Calculated properties

Cd₂InVAs₄ [I4̄], +1.5% equibiaxial strain in (001)
functional: r2SCAN meta-GGA
lattice constant a: 6.121 Å
lattice constant c: 11.34 Å
density: 5.397 g/cm³
mean distance to the nearest neighbour: 2.475 Å
shortest distance from Cd to its first shell of neighbours: 2.670 Å
longest distance from Cd to its first shell of neighbours: 2.697 Å

Mg₆MnAs₂ [P6̄2m], +0.75% [0001] uniaxial strain
functional: DFT (PBEsol)
lattice constant a: 7.147 Å
lattice constant c: 4.015 Å
density: 3.278 g/cm³
mean distance to the nearest neighbour: 2.764 Å
shortest distance from As to its first shell of neighbours: 2.703 Å
longest distance from As to its first shell of neighbours: 2.961 Å

Zr₃NiLiCuAl₃ [P6̄2c], pressure: 12 GPa
functional: r2SCAN meta-GGA
lattice constant a: 6.364 Å
lattice constant c: 7.786 Å
density: 5.884 g/cm³
mean distance to the nearest neighbour: 2.511 Å
shortest distance from Cu to its first shell of neighbours: 2.461 Å
longest distance from Cu to its first shell of neighbours: 2.739 Å

Y3In3Se2S4 [P1]
functional: DFT (PBEsol)
lattice constant a: 6.840 Å
lattice constant b: 6.840 Å
lattice constant c: 7.909 Å
density: 4.855 g/cm³
mean distance to the nearest neighbour: 2.825 Å

KLiNb₂O₆ [R3]
functional: DFT (PBEsol)
lattice constant a: 5.299 Å
lattice constant c: 18.44 Å
density: 3.642 g/cm³
mean distance to the nearest neighbour: 1.980 Å

Bi7SbS12 [Pm]
functional: r²SCAN+D3(BJ)
lattice constant a: 11.09 Å
lattice constant b: 3.968 Å
lattice constant c: 11.34 Å
density: 6.554 g/cm³
mean distance to the nearest neighbour: 2.634 Å
β of the conventional cell: 90.41 °

SrMg₅Bi₄ [P3̄m1]
functional: r2SCAN meta-GGA
lattice constant a: 4.733 Å
lattice constant c: 15.41 Å
density: 5.805 g/cm³
mean distance to the nearest neighbour: 2.995 Å

MnSeO₄ [Cmcm]
functional: r2SCAN meta-GGA
lattice constant a: 5.574 Å
lattice constant b: 8.352 Å
lattice constant c: 6.774 Å
density: 4.169 g/cm³
mean distance to the nearest neighbour: 1.727 Å
shortest distance from O to its first shell of neighbours: 1.639 Å
expt.: density = 4.175 g/cm³ (α, NiSO4 type, X-ray density)

Ga₅N₂PAs₂ [R3m], -1.6% equibiaxial strain in (0001)
functional: r2SCAN meta-GGA
lattice constant a: 3.604 Å
lattice constant c: 45.49 Å
density: 5.428 g/cm³
mean distance to the nearest neighbour: 2.152 Å
shortest distance from P to its first shell of neighbours: 2.279 Å
longest distance from P to its first shell of neighbours: 2.312 Å

MoPt₄ [I4/m], +2.4% equibiaxial strain in (001)
functional: r2SCAN meta-GGA
lattice constant a: 6.392 Å
lattice constant c: 3.805 Å
density: 18.71 g/cm³
mean distance to the nearest neighbour: 2.745 Å
shortest distance from Mo to its first shell of neighbours: 2.751 Å
longest distance from Mo to its first shell of neighbours: 2.868 Å

CaNiSi₂ [Cmcm]
functional: r2SCAN meta-GGA
lattice constant a: 4.084 Å
lattice constant b: 16.74 Å
lattice constant c: 3.901 Å
density: 3.859 g/cm³
mean distance to the nearest neighbour: 2.480 Å
shortest distance from Ni to another atom: 2.290 Å

WPd₂Pt [I4/mmm]
functional: r2SCAN meta-GGA
lattice constant a: 3.839 Å
lattice constant c: 8.143 Å
density: 16.38 g/cm³
mean distance to the nearest neighbour: 2.714 Å
shortest distance from Pt to its first shell of neighbours: 2.714 Å
longest distance from Pt to its first shell of neighbours: 2.798 Å

KRb₃Li₄Te₄ [I4mm]
functional: HSE06 hybrid DFT
lattice constant a: 6.953 Å
lattice constant c: 15.82 Å
density: 3.619 g/cm³
mean distance to the nearest neighbour: 3.115 Å
shortest distance from Rb to its first shell of neighbours: 3.626 Å
longest distance from Rb to its first shell of neighbours: 3.780 Å

La₅P₄Sb [C2/m], -0.5% equibiaxial strain in (001)
functional: DFT (PBEsol)
lattice constant a: 14.18 Å
lattice constant b: 4.255 Å
lattice constant c: 10.59 Å
density: 5.621 g/cm³
mean distance to the nearest neighbour: 2.975 Å
shortest distance from Sb to its first shell of neighbours: 3.139 Å

Sn2BiSbSe2S3 [Cm]
functional: DFT (PBEsol)
lattice constant a: 12.81 Å
lattice constant b: 5.741 Å
lattice constant c: 9.048 Å
density: 5.787 g/cm³
mean distance to the nearest neighbour: 2.701 Å
β of the conventional cell: 134.8 °

HfZrTi₆Mn₄ [I4/mmm], pressure: 15 GPa
functional: r2SCAN meta-GGA
lattice constant a: 4.156 Å
lattice constant c: 19.48 Å
density: 7.668 g/cm³
mean distance to the nearest neighbour: 2.553 Å
shortest distance from Mn to its first shell of neighbours: 2.456 Å
longest distance from Mn to its first shell of neighbours: 2.552 Å